First-principles data

1. monoclinic Zr$_{3}$TiZnAl$_{3}$ [No. 6]: PET-OMat-S (machine-learned potential) (remark: without LO-TO splitting) highest zone-center phonon 306 cm-1
2. tetragonal In$_{2}$PN [No. 115], at p = 2 GPa: PBE (remark: without LO-TO splitting) highest zone-center phonon 428 cm-1
3. orthorhombic titanium dioxide (TiO$_{2}$) [No. 62], +1% (010) biaxial strain: revTPSS calculated band gap 3.1 eV [measured: unstrained TiO2 (anatase, I41/amd): band gap = 3.3 eV (298 K, stated as direct)]
4. ScTaInC [P-6m2]: PET-OMat-S (machine-learned potential) volume 17 Å³/atom
5. tetragonal Li$_{4}$MoO$_{4}$ [No. 87]: MACE-MPA-0 (machine-learned potential) (remark: without LO-TO splitting) highest zone-center phonon 588 cm-1
6. YMn2Ge2C [P4/mmm], spins ferromagnetic: RPBE (remark: doubtful: it includes the strain energy of another functional's geometry) formation energy -0.3 eV/atom
7. monoclinic CdSnGe$_{2}$O$_{4}$ [No. 8], lattice fixed to that of MgSnGe$_{2}$O$_{4}$: r2SCAN+rVV10 calculated smallest direct gap 1.440 eV
8. MgCdZnTe3 [P3m1]: PBE formation energy -0.6 eV/atom